Computed values

formula & space group & system & theory & remark & result \\
\hline
the reaction CH2C(O)CHC(CH)O* → CH2C(O)CHC(C)O* + H* on Rh(100) & - & - & optB88-vdW//rev-vdW-DF2 & not checked against measurements & ΔE of reaction with adsorbates at infinite separation 0.03 eV \\
single Cd atom on free-standing monolayer 1H-MoSe$_2$ with a V_MoSe3 vacancy complex (one Mo and three neighbouring Se, cut from the upper face) & - & at its adsorption site for approach from above & r2SCAN+rVV10 & - & Q$_B$(Cd) 0.42 e; Hirshfeld moment on Cd 0.00 μB; net magnetic moment (spin) 0.0 μB; shortest Cd–Se interatomic distance 2.58 angstrom; shortest Cd–Mo interatomic distance 2.90 angstrom \\
pristine (10$\bar{1}$0)-oriented slab of wurtzite-phase ZnO & - & C atom (in C3H7O; bonded to H, O and 2 C) of the adsorbed product of the step Ti(OiPr)4 → Ti(OiPr)3* + OiPr*, coverage 0.75 × 10¹⁴ cm⁻² & r2SCAN ΔSCF on r2SCAN+rVV10 geometries & its lab check passed, but had no case like this; the product may have lower forms & C 1s core-level binding energy (CLBE, from the surface's pre-adsorption vacuum level, aligned to one measured peak) 290.89 eV \\
gas-phase proton-transfer reaction GeCl$_2$(OH)$_2$ + H$_2$O → GeCl(OH)$_3$ + HCl & - & - & r2SCAN-D4//ωB97X-D3(BJ) & the same calculation in ωB97M-V missed its lab check on activation energies; part of the path wasn't followed, so the barrier may be higher & H(TS) − H(separated reactants) at 298 K on the singlet (S = 0) surface 36.4 kJ mol⁻¹ \\
bare Ti(0001) & - & Si atom (in C5H14NSi; bonded to N and 3 C) of reacted SiMe3(NMe2) (split into C5H14NSi (on Ti) and H (on Ti)), coverage 0.84 per nm² & r2SCAN on r2SCAN+rVV10 geometries & other products may be lower & Bader effective charge of silicon in the ground state 2.84 e; QTAIM charge of Si in the presence of the core hole, including the hole's charge 2.07 e; core-hole-induced increase in the adsorbate's Bader electron count (overestimates CT) 0.44 \\
Ta(110) slab with a single Pd-for-Ta substitution at 2.2 Å depth & - & - & r2SCAN+rVV10 on rescaled rev-vdW-DF2 geometries & the same calculation in rev-vdW-DF2 missed its lab check on pure metals & formation energy of substitutional Pd on the Ta site (referenced to the elemental solids) -0.22 eV; impurity segregation energy, E(this site) − E(same site type 4.6 Å deep) 0.56 eV \\
amorphous In-Ga oxide (In:Ga = 2:1) & - & O atom (bonded to 4 In at 2.06 to 2.36 Å), defect-free, quenched sample 4 & LAK on r2SCAN geometries & such values missed their lab check; a learned potential made the glass & ¹⁷O C_Q 1.32 MHz \\
amorphous Ga-Zn oxide (Ga:Zn = 1:1) & - & Ga atom (bonded to 4 O; 3.91 Å from the defect) at interstitial H (charge -1; as H on metal; nearest metals Zn at 1.6 Å, Ga at 2.1 Å, Ga at 2.4 Å, Zn at 3.0 Å and Zn at 3.1 Å) & LAK on r2SCAN geometries & such values missed their lab check; a learned potential made the glass; usually not the lowest form at this charge; the sign means little, as η is near 1 & ⁷¹Ga C_Q 9.7 MHz \\
HfSiO$_4$ & I4$_1$/amd & substitutional N on the O site (N$_\text{O}$), spin magnetic moments of 1 and 2 μB in charge states +4 and +3, respectively & HSE06 & it has rearranged away from the named sites; the same atoms are lower as another defect; one charge is never the lowest (negative U); the spin is unsure & (+4/+3) transition level above the valence band 2.87 eV; (+4/+3) transition level below the conduction band 4.37 eV \\
In_2/TiC(100) (clean surface) & - & best structure from the search, no reaction with the substrate & r2SCAN+rVV10 & this method missed its lab check & cluster binding energy per atom vs. separated adatoms on the surface (positive = bound) 0.04 eV; ΔE for detaching one adatom to infinite separation on the surface 0.08 eV; per-atom atomization energy of the supported cluster, to free atoms and the bare surface 2.34 eV \\
CH$_3$O(ads) on Cl-precovered Ru(0001) with an Cl areal density of 5.9 × 10^14 cm⁻² & - & lateral cell area: 1.02 nm² & rev-vdW-DF2 & - & d$_{min}$(O–Ru), adsorbate O to surface Ru 2.10 angstrom; adsorbate C–H bond length 1.10 angstrom; adsorbate C–O bond length 1.44 angstrom \\
cubic BN (F-43m) with C at 6.25% of the B positions and a dopant density of 5.3 × 10²¹ /cm³ & - & neutral impurities periodically arranged on sites of 3m symmetry, undoped crystal's r2SCAN cell dimensions, no spin-orbit interaction & LAK on r2SCAN geometries & not checked against measurements; the valence band edge is ill-defined & mean energy of the minority-spin C p level in the conduction band (above the valence band edge) 5.81 eV; bottom of the minority-spin C p level in the conduction band (above the valence band edge) 5.16 eV; top of the minority-spin C p level in the conduction band (above the valence band edge) 6.05 eV; filling of the minority-spin C p level in the conduction band 0.0 %; share on C of the minority-spin C p level in the conduction band 44 % \\
α-cristobalite SiO2(101) with 4.9 single silanols per nm² & - & band of the bend of OH bonded to Si (mixed with the Si-O stretch of OH bonded to Si; motion of the slab's own bonds; 4 modes per cell) at the reacting site before the step O-H* + RuCpEt(CO)2 → O-Ru(C5H5)(CO)2* + C2H6, 1.6 nm² cell & r2SCAN+rVV10 & not checked against measurements & IR intensity per cell from the dynamic dipole normal to the surface 6.4 km/mol \\
S-doped 2H-WSe$_2$ (P63/mmc) with 2.08% of Se sites substituted (6.7×10²⁰ cm⁻³) & - & layered bulk, neutral dopants in a periodic supercell, undoped r2SCAN+rVV10 lattice parameters, without SOC & LAK on r2SCAN+rVV10 geometries & not checked against measurements & energy of the conduction valley at 0.25 along K→H above the CBM, undoped host 0.262 eV; Δ(E$_{valley}$ − E$_{CBM}$) on doping for the conduction valley at fraction 0.25 from K toward H -0.018 eV; undoped-host depth of the valence-band extremum at K below the valence-band edge 0.222 eV; change in the K-point valence valley depth below the VBM due to doping 0.013 eV \\
reaction Ni(acac)2* + H* → Ni(acac)* + Hacac* on Al-terminated NiAl(100) & - & Hacac: acetylacetone (enol), acac: acetylacetonate & r2SCAN+rVV10//rev-vdW-DF2 & the same calculation in rev-vdW-DF2 missed its lab check; the path may rise further; an H atom lies under the surface at this top, so a lower path may exist; the barrier may be far too high, as the path may not begin at the reactant's lowest pose; only an estimate, as no saddle converged & activation barrier with respect to the separately adsorbed reactants 2.70 eV \\
rutile SnO2 & P42/mnm & Pt on Sn's site & HSE06 & - & lowest charge state that is stable 0.00 e \\
Si-substituted BAs (F-43m, 1.56% Si occupancy on the As site, 5.7×10²⁰ cm⁻³) & - & non-SOC calculation, ordered array of neutral impurities, host at its undoped r2SCAN lattice constants & TASK on r2SCAN geometries & not checked against measurements & no. of itinerant holes per dopant atom 1 \\
bilayer of WSiGeN4 (N-Si-N-W-N-Ge-N from the bottom) on WSi2N4 with its upper layer shifted 7/12 of the cell's long diagonal from AbBcBbA AcCbCcA stacking & - & sites lettered from the bottom, anions in capitals, strained to a common lattice, AbBcBbA BaAcAaB is at 1/3 & r2SCAN+rVV10 & not checked against measurements & E − E(AbBcBbA BaAcAaB) 45.25 meV per unit cell; interlayer separation measured between the facing planes of atoms 3.131 angstrom; Δφ (electrostatic potential in vacuum, above minus below) -554.5 mV \\
tungstenite (WS$_2$) & P6$_3$/mmc & substitutional N on the S site neighboring substitutional Ta on the W site (N$_\text{S}$–Ta$_\text{W}$), 2H polytype, at the measured lattice, charge -1, Cs symmetry, local vibrational mode: the 2nd highest of 4, mainly a stretch of Ta-N & r2SCAN & - & ν$_{harm}$(¹⁵N) − ν$_{harm}$(¹⁴N) for isotopic substitution of the defect N -19.5 cm^-1 \\
diamond (C) & - & Be on a lattice site (Be$_\text{C}$), charge 0, spin 1, about Cs symmetry, nucleus: C with 3 C at 1.49 to 1.52 Å and 1 Be at 1.64 Å, 2.74 Å from the atom with the most spin & PBEsol on HSE06 geometries & - & isotropic ¹³C hyperfine coupling constant 10.8 MHz; dipolar part of the ¹³C hyperfine interaction, (A∥ − A$_{iso}$)/2 7.71 MHz; spin-up minus spin-down electron count in the atom's Voronoi cell 0.129 electrons \\
gas-phase proton-transfer reaction Mo(CH$_2$CHCH$_2$)$_4$ + HCl → Mo(CH$_2$CHCH$_2$)$_3$Cl + CH$_3$CHCH$_2$ & - & - & PW6B95-D3(BJ)//ωB97X-D3(BJ) & the same calculation in ωB97M-V missed its lab check on activation energies & singlet TS enthalpy at 298 K with respect to the isolated reactants (step 2 of 2) 65.4 kJ mol⁻¹ \\
Mo_Al near the a-Al$_2$O$_3$/monolayer MoS$_2$ interface & - & 2.9 Å deep in the a-Al$_2$O$_3$ layer measured from interface 1, bonded to 4 O & HSE06+D3(BJ) & one site in one model; this method missed its lab check & isotropic Mo-95 hyperfine coupling constant of the atom with the largest spin density, charge state +1 89.2 MHz \\
one excess H₂O, molecular or hydrolysed into two hydroxyls, in a-GaZnO (Ga:Zn = 1:2) & - & averaged over sites adjacent to cavities, Fermi level at the CBM, with respect to gaseous H₂O & HSE06 & a learned potential made the glass; not checked against measurements, and a related check on crystals missed; without dispersion & ΔH$_f$, charge 0, as a pair of hydroxyls -1.12 eV; defect formation energy in charge state 0, molecular (undissociated) form -0.69 eV \\
HCOOH adsorbed at aminated monoclinic HfO$_2$(001) (bridging NH$_2$: 3.8 nm⁻², bridging OH: 3.8 nm⁻²) & - & coverage 0.95 per nm², reacted: split into CHO2 (on Hf) and H (on N), 1 O-H bond opened & r2SCAN+rVV10 & not checked against measurements; the surface is metastable, as it has a lower form; other products may be lower & reaction energy for chemisorption from the gas, with reaction at the surface (negative = exothermic) -1.85 eV \\